Calculated properties

monoclinic LiScAs2O7 (space group C2)
functional: LDA
calculated E_gap: 3.4 eV

SnSi7 (space group Cm), +4.5% uniaxial strain along [100]
functional: GGA-PBE
remark: doubtful: the gap is so narrow that the bands may be crossed or inverted
calculated minimum direct energy gap: 0.160 eV